CuBe$_2$CoO$_4$ (space group No. 82) by r2SCAN+U → ρ$_{calc}$ 4.80 g/cm3, decomposition energy (negative if stable) 111 meV per atom
SrSe2 (space group P63/mmc) by r2SCAN → lightest principal electron mass 0.71 m_e, effective electron mass m$_n$* in the direction of largest mass 0.77 m_e, energy of the next band above the CBM at the same k-point, relative to the CBM 1.57 eV, closest approach in energy of the next band to the lowest conduction band in the vicinity of the CBM 1.12 eV, splitting between the spin-up and spin-down conduction band minima 0.00 eV, hole effective mass in the lightest direction 0.87 m_e
LiBiSe$_2$ (space group No. 227), (110) slab by r2SCAN → γ$_{surf}$ 0.41 J/m²
MnNiAl$_2$ (space group No. 123) by r2SCAN → ρ$_{calc}$ 5.48 g/cm3, decomposition energy (negative if stable) 9 meV per atom, cohesive energy E$_c$ 4.26 eV/atom, electronic density of states at the Fermi level N(E$_F$) 0.46 per eV per atom
wurtzite zinc oxide (space group No. 186) by HSE06 (remark: or more) → smallest HSE06-calculated vertical energy difference between the electron band and the next band near the CB edge 3 eV
Ac$_2$MnO$_4$ (space group No. 138) by r2SCAN → ΔH$_f$ -3.08 eV/atom
ZnPo (zinc polonide) (space group No. 216) by r2SCAN+rVV10 → computed minimum direct energy gap 0.17 eV
Ba$_3$LaLu$_2$ScO$_9$ (space group No. 146) by HSE06 → computed minimum direct energy gap 4.73 eV
FeCoBe2 (space group Fm-3m), no spin by r2SCAN → ΔH$_f$ 0.07 eV/atom
monoclinic HfO2 (space group P21/c), wavelength: 213, thickness: 1200, diameter: 40, bias: 3, gap: HSE06, bands: semilocal by a photodiode's simulation (drift-diffusion, with HSE06's gap and AMSET on r2SCAN's bands) → photodiode f$_{3dB}$ 4.52 GHz, quantum efficiency η at λ = 213 nm 88 %, efficiency-bandwidth product 3.98 GHz, photodiode saturation current density 2082.9 A/cm²
orthorhombic CaTiO3 (space group Pnma) by r2SCAN → ΔH$_f$ -3.45 eV/atom [observed: formation enthalpy = -1661 kJ/mol, or -3.4423 eV/atom (perovskite, orthorhombic, 298 K)]
Dy$_3$GaO$_6$ (space group No. 36) by r2SCAN (remark: 4f moments left out) → net magnetization 0.00 μB per atom
Hf$_5$Ir$_3$B (space group No. 193), (0001) slab by PBEsol → γ$_{surf}$ 2.02 J/m²
Si$_{11}$As$_4$ (space group No. 216), carriers: both by a thermal average over PBEsol's bands (fitted to HSE06's, with spin-orbit coupling) → HSE06 conductivity effective mass of electrons 0.269 m_e, hole transport effective mass m*$_σ$ from HSE06 bands 0.546 m_e
TlYS$_2$ (space group No. 164) by r2SCAN → ΔH$_f$ -1.70 eV/atom
monoclinic gallium telluride by strained cells' stresses (r2SCAN+rVV10) → longitudinal elastic constant c$_l$ (input to AMSET) 44 GPa